DFT-HSE06 predicts that In3Ga2P4Sb (Cm) (+0.75% shear strain between [100] and [010]) has an average distance from each atom to its closest neighbor of 2.452 angstrom, a shortest bond length from Sb to its first coordination sphere of 2.612 angstrom and a largest Sb–ligand distance in the first coordination shell of 2.800 angstrom.
DFT-r2SCAN gives tetracobalt nitride (Pm3̄m) (+2% uniaxial strain along [111], other dimensions held) an average distance from each atom to its closest neighbor of 2.015 angstrom, a shortest bond length from Co to its first coordination sphere of 1.865 angstrom and a largest Co–ligand distance in the first coordination shell of 2.654 angstrom.